First-principles data

When ZrI2Br (C2/m, monoclinic) is calculated with r2SCAN+D4 (remark: the crystal is unstable), the energy to give off solid I is 0.16 eV per I atom.